Calculated properties

1. interface-adjacent O interstitial in the Al₂O₃/GaN(0001) heterostructure, 3.8 Å into the amorphous Al2O3 from interface 1, the Ga face, (0001), of GaN against Al2O3, bonded to 2 Al + 1 O at charge 0, bonded to 3 Al at charge -2, Fermi level at the VBM of GaN, against O2 molecules: r2SCAN (remark: one site in one model; not checked against measurements) formation energy (q = 0) 0.50 eV, formation energy (q = -1) 1.07 eV, formation energy (q = -2) 1.38 eV